DFT results

When Fe3Ge (Pm-3m) is calculated with PET-OMat-S (machine-learned potential), the longitudinal wave velocity of the polycrystalline aggregate is 5.300 km s⁻¹, the aggregate shear-wave velocity V_S is 2.783 km s⁻¹ and the Debye temperature derived from elastic moduli is 404.9 K. We ran SevenNet-0 (machine-learned potential) on BaCaSc4O8 (F-43m) and found that its longitudinal wave velocity of the polycrystalline aggregate is 6.497 km s⁻¹, its aggregate shear-wave velocity V_S is 2.854 km s⁻¹ and its Debye temperature derived from elastic moduli is 392.1 K. We ran PET-MAD-S 1.6 (machine-learned potential) on ZrTl6 (Fm-3m) (on the lattice of ZrIn6) and found that its longitudinal wave velocity of the polycrystalline aggregate is 2.902 km s⁻¹, its aggregate shear-wave velocity V_S is 1.458 km s⁻¹ and its Debye temperature derived from elastic moduli is 166.1 K. We ran PET-OMat-S (machine-learned potential) on VPt7 (Fm-3m) and found that its longitudinal wave velocity of the polycrystalline aggregate is 4.117 km s⁻¹, its aggregate shear-wave velocity V_S is 1.867 km s⁻¹ and its Debye temperature derived from elastic moduli is 252.2 K. We ran DFT-r2SCAN on Ti2CrIr2NiAl2 (P-4m2) (remark: doubtful) and found that its longitudinal wave velocity of the polycrystalline aggregate is 5.602 km s⁻¹, its aggregate shear-wave velocity V_S is 2.901 km s⁻¹ and its Debye temperature derived from elastic moduli is 403.7 K. We ran SevenNet-l3i5 (machine-learned potential) on Nb2AlMo (Fm-3m) and found that its longitudinal wave velocity of the polycrystalline aggregate is 5.207 km s⁻¹, its aggregate shear-wave velocity V_S is 1.282 km s⁻¹ and its Debye temperature derived from elastic moduli is 170.2 K. We ran PET-OMat-S (machine-learned potential) on Ca8Rh (Fm-3m) and found that its longitudinal wave velocity of the polycrystalline aggregate is 3.834 km s⁻¹, its aggregate shear-wave velocity V_S is 2.054 km s⁻¹ and its Debye temperature derived from elastic moduli is 202.1 K. When Ag7Pb (Fm-3m) is calculated with EAM (force field), the longitudinal wave velocity of the polycrystalline aggregate is 3.151 km s⁻¹, the aggregate shear-wave velocity V_S is 1.253 km s⁻¹ and the Debye temperature derived from elastic moduli is 159.3 K. We ran DFT-r2SCAN on MnPtGe (P63/mmc) and found that its longitudinal wave velocity of the polycrystalline aggregate is 3.865 km s⁻¹, its aggregate shear-wave velocity V_S is 1.692 km s⁻¹ and its Debye temperature derived from elastic moduli is 227.8 K. When TiMn4Mo (F-43m) is calculated with PET-OMat-S (machine-learned potential), the longitudinal wave velocity of the polycrystalline aggregate is 5.965 km s⁻¹, the aggregate shear-wave velocity V_S is 2.753 km s⁻¹ and the Debye temperature derived from elastic moduli is 397.9 K. We ran EAM (force field) on TaPt2 (Fd-3m) and found that its longitudinal wave velocity of the polycrystalline aggregate is 3.617 km s⁻¹, its aggregate shear-wave velocity V_S is 1.517 km s⁻¹ and its Debye temperature derived from elastic moduli is 199.4 K. When TaIr2 (Fd-3m) is calculated with MACE-MPA-0 (machine-learned potential), the longitudinal wave velocity of the polycrystalline aggregate is 4.911 km s⁻¹, the aggregate shear-wave velocity V_S is 2.309 km s⁻¹ and the Debye temperature derived from elastic moduli is 307.1 K. We ran PET-OMat-S (machine-learned potential) on MgFeIr2 (Fm-3m) and found that its longitudinal wave velocity of the polycrystalline aggregate is 4.942 km s⁻¹, its aggregate shear-wave velocity V_S is 2.657 km s⁻¹ and its Debye temperature derived from elastic moduli is 364.6 K. When CrPt2Cd (P4/mmm) is calculated with DFT-PBEsol, the longitudinal wave velocity of the polycrystalline aggregate is 4.401 km s⁻¹, the aggregate shear-wave velocity V_S is 2.298 km s⁻¹ and the Debye temperature derived from elastic moduli is 309.9 K. We ran DFT-PBEsol on Mn4Fe2GaSn (Pmmm) and found that its longitudinal wave velocity of the polycrystalline aggregate is 5.301 km s⁻¹, its aggregate shear-wave velocity V_S is 2.637 km s⁻¹ and its Debye temperature derived from elastic moduli is 380.2 K. When Fe4Pt3Pd (Pmmm) is calculated with DFT-r2SCAN, the longitudinal wave velocity of the polycrystalline aggregate is 4.825 km s⁻¹, the aggregate shear-wave velocity V_S is 2.483 km s⁻¹ and the Debye temperature derived from elastic moduli is 344.7 K. We ran DFT-PBEsol on ScMo2AlIn3 (Cmmm) (Cmmm order with 50% unlike pairs) and found that its longitudinal wave velocity of the polycrystalline aggregate is 5.248 km s⁻¹, its aggregate shear-wave velocity V_S is 2.865 km s⁻¹ and its Debye temperature derived from elastic moduli is 358.1 K. When Ti6IrPt (Pm-3) is calculated with SevenNet-l3i5 (machine-learned potential), the longitudinal wave velocity of the polycrystalline aggregate is 5.045 km s⁻¹, the aggregate shear-wave velocity V_S is 2.104 km s⁻¹ and the Debye temperature derived from elastic moduli is 281.4 K. When ScPdLiAl (F-43m) (cell parameters taken from ScNiLiAl) is calculated with MACE-MPA-0 (machine-learned potential), the longitudinal wave velocity of the polycrystalline aggregate is 6.186 km s⁻¹, the aggregate shear-wave velocity V_S is 3.273 km s⁻¹ and the Debye temperature derived from elastic moduli is 443.4 K. When Ba2IrO4 (P2/m) is calculated with DFT-r2SCAN, the longitudinal wave velocity of the polycrystalline aggregate is 4.414 km s⁻¹, the aggregate shear-wave velocity V_S is 2.335 km s⁻¹ and the Debye temperature derived from elastic moduli is 289.7 K. When Hf2ZrCrN4 (Pmmm) is calculated with DFT-PBEsol, the longitudinal wave velocity of the polycrystalline aggregate is 6.685 km s⁻¹, the aggregate shear-wave velocity V_S is 3.841 km s⁻¹ and the Debye temperature derived from elastic moduli is 572.8 K. When LiZrPtGa (F-43m) is calculated with MACE-MPA-0 (machine-learned potential), the longitudinal wave velocity of the polycrystalline aggregate is 4.933 km s⁻¹, the aggregate shear-wave velocity V_S is 2.515 km s⁻¹ and the Debye temperature derived from elastic moduli is 334.3 K. When Sr3SnS (Pm-3m) is calculated with optB88-vdW, the longitudinal wave velocity of the polycrystalline aggregate is 4.250 km s⁻¹, the aggregate shear-wave velocity V_S is 2.521 km s⁻¹ and the Debye temperature derived from elastic moduli is 252.3 K. When Ta2MoOs (Fm-3m) is calculated with MACE-MPA-0 (machine-learned potential), the longitudinal wave velocity of the polycrystalline aggregate is 5.742 km s⁻¹, the aggregate shear-wave velocity V_S is 2.979 km s⁻¹ and the Debye temperature derived from elastic moduli is 390.7 K. When HfMnRhFe (F-43m) is calculated with DFT-PBEsol (remark: doubtful: the cell is unstable against strain in DFT), the longitudinal wave velocity of the polycrystalline aggregate is 5.016 km s⁻¹, the aggregate shear-wave velocity V_S is 2.521 km s⁻¹ and the Debye temperature derived from elastic moduli is 348.8 K. When LuCu6Se8 (Fm-3m) is calculated with SevenNet-l3i5 (machine-learned potential), the longitudinal wave velocity of the polycrystalline aggregate is 3.365 km s⁻¹, the aggregate shear-wave velocity V_S is 1.035 km s⁻¹ and the Debye temperature derived from elastic moduli is 117.8 K. We ran MACE-MPA-0 (machine-learned potential) on La3ZnO (Pm-3m) and found that its longitudinal wave velocity of the polycrystalline aggregate is 3.910 km s⁻¹, its aggregate shear-wave velocity V_S is 2.064 km s⁻¹ and its Debye temperature derived from elastic moduli is 234.9 K. When Mo3Al (Fm-3m) is calculated with PET-OMat-S (machine-learned potential), the longitudinal wave velocity of the polycrystalline aggregate is 5.829 km s⁻¹, the aggregate shear-wave velocity V_S is 2.548 km s⁻¹ and the Debye temperature derived from elastic moduli is 343.5 K. We ran SevenNet-l3i5 (machine-learned potential) on PdPt3Al8 (Pm-3m) and found that its longitudinal wave velocity of the polycrystalline aggregate is 4.473 km s⁻¹, its aggregate shear-wave velocity V_S is 1.318 km s⁻¹ and its Debye temperature derived from elastic moduli is 172.2 K. We ran DFT-PBEsol on Au2CdSiS3Se (Cm) and found that its longitudinal wave velocity of the polycrystalline aggregate is 3.188 km s⁻¹, its aggregate shear-wave velocity V_S is 1.494 km s⁻¹ and its Debye temperature derived from elastic moduli is 179.5 K. We ran MACE-MPA-0 (machine-learned potential) on MoGaF6 (Fm-3m) and found that its longitudinal wave velocity of the polycrystalline aggregate is 6.500 km s⁻¹, its aggregate shear-wave velocity V_S is 3.341 km s⁻¹ and its Debye temperature derived from elastic moduli is 441.4 K. We ran MACE-MPA-0 (machine-learned potential) on LiInGe (F-43m) (on the lattice of LiInSn) and found that its longitudinal wave velocity of the polycrystalline aggregate is 2.734 km s⁻¹, its aggregate shear-wave velocity V_S is 1.684 km s⁻¹ and its Debye temperature derived from elastic moduli is 187.0 K.